DFT results

| compound | functional | remark | result | measured |
|---|---|---|---|---|
| junction between HgZnS (50% Hg) and Ge grown on GaAs(110) | HSE06 + SOC | this method failed a lab check: barrier for electrons | CBO (second layer relative to the first layer) 0.628 eV | - |
| Al0.0625Ga0.9375As0.5625Sb0.4375/Al0.75Ga0.25As0.6875Sb0.3125 on InP(001) | HSE06 + SOC | - | CBO (second layer relative to the first layer) 0.383 eV; VBO (first layer relative to the second layer) 0.367 eV; computed band gap of the first layer 0.764 eV; computed band gap of the second layer 1.514 eV | - |
| junction between InAsSb (37.5% Sb) and AlGaSb (43.75% Al) grown on GaAs₀.₁₂₅Sb₀.₈₇₅(001) | HSE06 + SOC | a layer has next to no gap | CBO (second layer relative to the first layer) 1.101 eV; VBO (first layer relative to the second layer) -0.021 eV; computed band gap of the first layer 0.021 eV; computed band gap of the second layer 1.101 eV | - |
| junction between SrHfO₃ and Sr₀.₅Ca₀.₅HfO₃ grown on Sr₀.₅Ca₀.₅HfO₃(001) | a dielectric-dependent hybrid + SOC | this method failed a lab check: barrier for electrons | CBO (second layer relative to the first layer) 0.133 eV | - |
| SrZr0.5Ti0.5O3/KNb0.25Sb0.75O3 on KNb0.25Sb0.75O3(001) | a dielectric-dependent hybrid + SOC | this method failed a lab check: barrier for electrons | CBO (second layer relative to the first layer) -1.826 eV | - |
| junction between InGaAs (12.5% In) and GaPSb (31.25% Sb) grown on GaP₀.₅₆₂₅Sb₀.₄₃₇₅(001) | HSE06 + SOC | - | CBO (second layer relative to the first layer) 0.451 eV; VBO (first layer relative to the second layer) -0.164 eV; computed band gap of the first layer 0.996 eV; computed band gap of the second layer 1.283 eV | - |
| junction between GaAs and Ge grown on GaAs(110) | HSE06 + SOC | this method failed a lab check: barrier for electrons | CBO (second layer relative to the first layer) -0.011 eV | the interface of Ge with GaAs: conduction band offset = 0.268 eV (GaAs's edge is the higher, 300 K) |
| junction between HgZnSe (31.25% Hg) and Zn₀.₇₅Mg₀.₂₅S₀.₃₁₂₅Te₀.₆₈₇₅ grown on InP(001) | HSE06 + SOC | - | CBO (second layer relative to the first layer) 1.019 eV; VBO (first layer relative to the second layer) -0.262 eV; computed band gap of the first layer 1.212 eV; computed band gap of the second layer 1.969 eV | - |